Calculated properties

ordered CuBS$_{0.5}$Te$_{1.5}$ (C2, monoclinic) / DFT (PBEsol) / bulk modulus K 88 GPa
GaAl3As2Bi2 (P3m1) / PET-MAD-S 1.6 (machine-learned potential) / bulk modulus K 53 GPa